Calculated properties

## Nb2 S4 Sn1 Tl1 (010) (space group Pmm2)
r2SCAN+rVV10 results
E_surf: 0.5 J/m²

## Ca5 Eu1 Mn2 N6 (space group Pm), He at an interstitial site
r2SCAN results
binding energy of a single interstitial He atom: -0.45 eV
partial atomic volume of a single added He atom: 2.0 Å3
Δμ_tot of the cell upon incorporation of a single He atom: 0.00 μB

## W2Be3Si (space group P4332), (331) surface
r2SCAN results
E_surf: 2.7 J/m²

## Ge1 Mg3 Te1 (space group Pmm2)
r2SCAN+rVV10 results
calculated minimum direct energy gap: 0.83 eV

## P2 S7 (space group P-1)
GW (G0W0 from r2SCAN) results
calculated VBM–CBM gap: 3.4 eV

## CoTe3 (space group P-31m)
r2SCAN+rVV10 results
bulk elastic modulus: 53 GPa

## O16 Tl1 Tm3 V4 (space group P-4m2)
r2SCAN results
ΔH_f: -2.9 eV per atom

## Bi15SbO8F32 (space group P1)
r2SCAN+rVV10 results
ΔH_f: -2.4 eV per atom

## Ag3 Ge2 Na1 O6 (space group P63/mcm)
r2SCAN results
G: 47 GPa
modulus of elasticity: 125 GPa

## PtGeS (space group P213)
r2SCAN+rVV10 results
crystallographic density D_x: 9.79 g cm⁻³
energy above the lowest-energy combination of other phases: 18 meV per atom
E_coh: 5.09 eV per atom

## InAsS4 (space group I-4), (001) surface
r2SCAN+rVV10 results
ionisation potential from a semi-local functional: 6.61 eV
CBM depth below vacuum (semi-local functional): 4.44 eV

## Cu2MoO4 (space group Fddd), (001) surface
r2SCAN results
E_surf: 0.2 J/m²